DFT results

Within r2SCAN meta-GGA, the tetragonal MgMo5Zn4Ga10(121) surface (I4/m) is found to have a surface energy per unit area of 1.8 J m⁻². the monoclinic KTl3V2Sb2O12(010) surface (Pm) was studied in r2SCAN+rVV10 (remark: may be polar), where its surface energy per unit area equals 1.0 J m⁻². the hexagonal In2GaN3(10-10) surface (P61) was studied in r2SCAN meta-GGA, where its surface energy per unit area equals 1.6 J m⁻². Within r2SCAN meta-GGA, the hexagonal LiLaNi(10-10) surface (P-62m) (no spin) is found to have a surface energy per unit area of 0.6 J m⁻². Within r2SCAN meta-GGA, the (0001) surface of AgSc(CO3)2 (P63/m) is found to have a surface energy per unit area of 0.3 J m⁻². the tetragonal Co5Pt4Ge(210) surface (P4/m) was studied in r2SCAN meta-GGA, where its surface energy per unit area equals 1.7 J m⁻². Within r2SCAN meta-GGA, the orthorhombic La3P2N(012) surface (Pnma) is found to have a surface energy per unit area of 0.8 J m⁻². the hexagonal Lu5Si3C(20-21) surface (P63/mcm) was studied in r2SCAN meta-GGA, where its surface energy per unit area equals 1.4 J m⁻².